First-principles data

PET-OMat-S (machine-learned potential) run on Fe2CoPd2 (I4mm) finished: wavenumber of the lowest-lying optical phonon at the Brillouin zone centre (negative if imaginary) = 87.68 cm-1